Sr3CoRh2Ir3Ge6 (space group F222) by DFT (PBEsol) -> ΔHf -0.7 eV atom⁻¹
tetragonal barium molybdate, Na_Ba, 1 of 4 replaced by DFT-LDA -> net spin magnetization integrated over the cell 0.955 Bohr magnetons, largest on-site spin moment 0.059 Bohr magnetons
Au4In3Sb (space group Cm) by r2SCAN meta-GGA (remark: doubtful: it includes the strain energy of another functional's geometry) -> enthalpy of mixing ΔH_mix from the P21/m end members AuSb and AuIn 1.150 meV/atom
PtAl4Si (space group P4/mmm), Cu_Si, 1 of 4 replaced by M11-L -> mean density of states in a window of roughly ±0.4 eV centred on EF 0.268 states/eV per atom
SrNiSi3 (space group I4mm), (100) surface, 8.3 Å film by DFT-LDA (remark: doubtful: it includes the strain energy of another functional's geometry) -> surface energy γ 1.2 J m-2
BaMgAsF, (100) film, with a thickness of about 11 Å, orientation given in the ordered crystal's own axes by HISS -> calculated Eg^dir 2.174 eV
Rh6CoNiAl8 (space group I4/mmm) by DFT (PBEsol) -> V/N 13 Å³/atom
Sc14Hf14Ir20Pd (space group R3) by DFT (PBEsol) -> mean density of states in a window of roughly ±0.4 eV centred on EF 0.416 states/eV per atom
Ti2Pt2NiCuAl2 (space group P-4m2), Ga_Ni, 1 of 4 replaced by MACE-MPA-0 (machine-learned potential) -> substitution energy E_sub 0.8 eV
Nb3Ru (space group P4/mmm) by HSE06 hybrid DFT -> mean density of states in a window of roughly ±0.4 eV centred on EF 0.455 states/eV per atom
Mn2FeSn(110) (space group F-43m), 4.2-Å-thick slab by HSE06 hybrid DFT -> net magnetization 2.8 μ_B/atom
Sn2GeTe4 (space group P-1) by r2SCAN meta-GGA -> mean density of states in a window of roughly ±0.4 eV centred on EF 0.368 states/eV per atom
V3P (space group Pm-3n) by HSE06 hybrid DFT -> mean density of states in a window of roughly ±0.4 eV centred on EF 0.416 states/eV per atom
Bi2Al4O9 (space group Pbam), Ti substituting for Bi, 1 in 4 by PBEsol+U -> net spin magnetization integrated over the cell 1 Bohr magnetons, largest on-site spin moment 0.873 Bohr magnetons
TaMnTe2, neutral Te_Mn in a sheet, supercell of 32 atoms by HSEsol -> largest on-site spin moment 3.249 Bohr magnetons
Ga5PSb4 (space group Imm2), (010) surface, 10.6 Å film by DFT (PBEsol) -> calculated Eg^dir 0.467 eV
SrAu3Si2 (space group C2/m), (100) surface, 21.9 Å film by r2SCAN meta-GGA -> workfunction 3.7 eV
In4FeRu3Ga4 (space group Imm2) by r2SCAN meta-GGA (remark: doubtful: it includes the strain energy of another functional's geometry) -> enthalpy of mixing ΔH_mix from the Cmcm end members InRuGa and InFeGa 5.896 meV/atom
Sn3Si5Ge8 (space group R3m), As_Ge (site 5 of 8), 1 of 24 replaced by PET-OMat-S (machine-learned potential) -> substitution energy E_sub 0.3 eV
HfAuN, (010) film, with a thickness of about 10 Å, orientation given in the ordered crystal's own axes by HSE06 hybrid DFT -> workfunction 3.9 eV
Pt3Ni5Ge3Si5 (space group Cm), Ag_Ni (next to 3 Ge, 3 Ni, 1 Pt and 3 Si), 1 of 10 replaced by r2SCAN meta-GGA -> substitution energy E_sub 2.3 eV
CoAl5 (space group I4/mcm), neutral Al_Co, 24-atom simulation cell, Co-rich chemical potentials by SCAN (remark: doubtful: it includes the strain energy of another functional's geometry) -> energy of formation 3.3 eV
Ge3Bi2Te6 (space group Cm), Se substituting for Te (site 4 of 6), 1 in 18 by MACE-MPA-0 (machine-learned potential) (remark: doubtful: it includes the strain energy of another functional's geometry) -> substitution energy E_sub -0.3 eV
bismuth tetratitanate (Bi2Ti4O11) (space group P-1), Se_O (site 5 of 6), 1 of 22 replaced by DSH (remark: doubtful: the cells may differ in a second way, such as a distortion that only some of them made, so their differences needn't come from the stated change) -> calculated widest DOS gap near the Fermi level EF 3.873 eV, calculated occupied-unoccupied gap 3.873 eV [experiment: undoped Bi2Ti4O11 (monoclinic, C2/c): optical gap = 3.24 eV (powder, UV-Vis diffuse reflectance)]